At the GGA-PBEsol level, molybdenum incorporated on the tin sublattice (Mo$_{Sn}$) in IrSn in P$\bar{3}$m1 (1 in 18) shows a substitution energy of 1.33 eV.